With r2SCAN meta-GGA, we obtain for SrBiF7 (P21/m) a mean onsite force constant of the strontium atoms of 91 N/m, a mean onsite force constant of the bismuth atoms of 610 N/m and a mean onsite force constant of the fluorine atoms of 121 N/m.
With PBEsol on HSE06 bands + SOC, we obtain for holes in Zr3GeO8 (I-42m) (remark: The power factor isn't converged with the carriers' mesh of wavevectors) a μ_drift (300 K) of 6.5 cm2/V·s, a weighted mobility μ_w at 300 K of 41 cm2/V·s, a diffusivity at 300 K of 0.17 cm²/s, a transport relaxation time τ at 300 K of 9.4 fs, an acoustic phonon contribution to resistivity (to the nearest 5%) of 10 and a conductivity effective mass at 300 K of 2.5 m_0.
With r2SCAN+U, we obtain for BaCoRhO6 (No. 1) (remark: without LO-TO splitting) a maximum zone-center phonon frequency (no LO-TO splitting) of 679 cm⁻¹.
Calculations on Ba3Ge2B6O16 (No. 2) (600 K) with r2SCAN meta-GGA yield an a-axis κ_ph within one 100 nm crystallite of 1.4 W/m-K, a κ_L along b in a single 100 nm grain of 0.83 W/m-K and a lattice thermal conductivity along the c axis within a single 100 nm grain of 1.5 W/m-K.